When MgZnZr (P4/nmm) is calculated with PBEsol, the cell volume per atom is 19.1 Å³ per atom.